Simulation summary

At the DFT-HSE06 level, LaGeSbO6 (P312) shows a computed minimum direct energy gap of 5.77 eV.